Simulation summary

rhombohedral Tl<sub>4</sub>MnPbF<sub>12</sub> (space group R-3m, #166), at 6 GPa; PBEsol; electron effective mass m* 7.03 m_e
rhombohedral RbSbSeTe (space group R3m, #160), on the lattice of KSbSeTe; HSE06 (remark: doubtful); m<sub>h</sub>* (harmonic average over directions) 0.576 m_e
hexagonal Ti<sub>2</sub>Sn (space group P6<sub>3</sub>/mmc, #194), +2.4% biaxial strain in the (10-10) plane, other dimensions held; HSE06; strain energy per atom 18.43 meV per atom; direction-averaged in-plane stress σ<sub>ip</sub> (positive for tension) 6.411 GPa
hexagonal PtNi<sub>3</sub>Si<sub>2</sub> (space group P-6m2, #187); r2SCAN; formation energy from the elements -0.4 eV atom⁻¹